Relaxed structures from a DFT study of the reaction Ga-N-H* + AlMe3 → Ga-N-AlMe2* + CH4 (next cycle's ligand exchange; following N-H* + GaMe3 → N-GaMe2* + CH4 and then N-GaMe2* + NH3 → N-GaMe(NH2)* + CH4 and then N-GaMe(NH2)* + NH3 → N-Ga(NH2)2* + CH4; the grafted Ga is bonded to one N and one NH2 of the surface) on β-Si3N4(0001) with 6.0 NH2 and 6.0 NH per nm²

They can include metastable forms, forms that only their symmetry keeps from distorting, and reference structures, such as a clean host or a free molecule. Many lattices were held, and may come from another functional. Learned potentials proposed many of the starting structures, and made any amorphous part.

A slab (1 Al, 2 C, 1 Ga, 53 H, 71 N and 45 Si atoms), relaxed in r2SCAN+rVV10 with the first 60 atoms held:
173
Lattice="13.1581 0 0 -6.5791 11.3953 0 0 0 27.5" pbc="T T F"
H 10.907 0.976 6
H 6.859 1.361 6
H 1.971 1.461 6
H 4.328 4.775 6
H 0.28 5.159 6
H 8.55 5.26 6
H -2.251 8.573 6
H 6.859 8.958 6
H 1.971 9.058 6
H 4.546 1.866 6.36
H -0.657 2.727 6.36
H 9.268 3.005 6.359
H -2.033 5.664 6.36
H 5.922 6.525 6.36
H 2.69 6.803 6.359
H 4.546 9.463 6.36
H -0.657 10.323 6.36
H -3.89 10.602 6.359
N 8.772 0 7.197
Si 10.487 0.212 7.197
Si 7.731 1.378 7.197
Si 1.52 2.207 7.197
N -0.203 2.392 7.197
N 4.609 2.426 7.197
N 8.752 2.779 7.197
N 2.193 3.798 7.197
Si 3.908 4.011 7.197
Si 1.152 5.177 7.197
Si 8.099 6.006 7.197
N -1.97 6.225 7.197
N 6.376 6.19 7.197
N 2.173 6.577 7.197
N -4.386 7.597 7.197
Si -2.672 7.809 7.197
Si 7.731 8.975 7.197
Si 1.52 9.804 7.197
N -0.203 9.989 7.197
N 4.609 10.023 7.197
N -4.406 10.375 7.197
N 4.386 0 8.649
N 10.985 1.02 8.649
N 1.97 1.372 8.649
N 6.782 1.406 8.649
Si 5.059 1.591 8.649
Si -1.152 2.42 8.649
Si 9.251 3.586 8.649
N -2.193 3.798 8.649
N 4.406 4.818 8.649
N 0.203 5.205 8.649
N 8.549 5.171 8.649
Si -1.52 5.39 8.649
Si 5.427 6.218 8.649
Si 2.672 7.384 8.649
N 4.386 7.597 8.649
N -2.173 8.617 8.649
N 1.97 8.969 8.649
N 6.782 9.003 8.649
Si 5.059 9.188 8.649
Si -1.152 10.017 8.649
Si -3.908 11.183 8.649
Si 10.503 0.19 10.102
Si 7.747 1.393 10.097
Si 1.505 2.211 10.097
N -0.218 2.397 10.09
N 4.621 2.417 10.088
N 8.763 2.795 10.095
N 2.194 3.801 10.128
Si 3.914 4 10.099
Si 1.157 5.187 10.099
Si 8.086 6.011 10.102
N -1.965 6.213 10.093
N 6.358 6.192 10.1
N 2.184 6.587 10.092
N 8.765 7.603 10.128
Si -2.672 7.798 10.1
Si 7.722 8.992 10.121
Si 1.508 9.808 10.086
N -0.214 9.985 10.09
N 4.617 9.996 10.123
N -4.404 10.389 10.088
N 2.197 11.394 10.127
N 10.996 1 11.547
N 1.96 1.381 11.544
Si 5.087 1.575 11.533
Si -1.166 2.411 11.548
Si 2.679 7.394 11.542
N 1.949 8.965 11.54
Si -1.166 9.996 11.544
Si -3.895 11.208 11.53
N 6.804 1.425 11.55
Si 9.246 3.611 11.557
N -2.192 3.803 11.644
N 4.412 4.797 11.561
N 0.217 5.229 11.554
N 8.531 5.181 11.555
Si -1.507 5.392 11.556
Si 5.422 6.208 11.566
N -2.159 8.591 11.552
N 6.796 9.039 11.598
Si 5.068 9.203 11.637
N -2.178 11.391 11.607
N 4.387 7.594 11.667
N -0.147 2.443 12.917
N 4.555 2.41 12.916
N 8.757 2.743 12.943
N 6.421 6.207 12.95
N -2.009 6.256 12.942
N 2.189 6.515 12.941
Si 1.526 9.858 12.945
N -0.163 10.025 12.935
N -4.35 10.349 12.911
Si 10.501 0.224 13.019
Si 7.729 1.387 13.014
Si 1.54 2.201 13.009
Si 3.903 3.977 12.997
Si 1.144 5.148 13.012
Si 8.118 6.019 13.019
Si -2.684 7.827 13.022
N 4.511 10.013 13.042
N -4.386 7.602 13.148
Si 7.773 9.008 13.055
N 8.776 0.018 13.166
N 2.199 3.794 13.172
H 4.129 1.777 13.594
H 9.531 2.654 13.61
H -0.477 3.133 13.594
H -2.446 5.626 13.619
H 2.981 6.396 13.571
H -3.602 10.32 13.603
H -0.497 10.721 13.604
H 6.009 6.722 13.733
H 1.781 7.928 14.214
N 10.915 1.21 14.375
N 6.725 1.301 14.421
N 2.097 1.376 14.419
H 11.892 1.473 14.412
N 0.151 5.09 14.418
N 8.691 5.203 14.427
N -2.268 8.732 14.425
N 2.008 8.918 14.377
H 1.827 0.41 14.548
H 6.035 2.033 14.529
N 4.391 4.775 14.452
H -0.55 5.809 14.542
H 8.418 4.24 14.569
H 5.392 4.868 14.586
H -1.306 8.937 14.645
N 7.062 9.222 14.597
Ga 4.002 9.156 14.699
H 6.531 10.085 14.66
H 4.383 6.653 14.958
H 6.499 8.463 14.986
H 10.66 0.721 15.233
H -2.835 8.567 15.245
H 1.519 9.249 15.206
H 7.248 1.166 15.277
H 2.005 1.902 15.279
H 3.963 4.366 15.275
H 0.625 4.865 15.282
H 8.634 5.745 15.28
N 4.771 7.541 15.274
N 3.984 10.261 16.249
H 4.715 7.536 16.289
H 0.406 10.599 16.334
H 4.936 10.48 16.535
H 0.723 9.104 17.212
C 0.881 10.191 17.235
Al 2.777 10.668 17.482
H 0.292 10.562 18.08
H 9.755 1.329 18.952
C 9.895 0.249 19.086
H 10.951 0.099 19.333
H 2.726 11.365 19.966
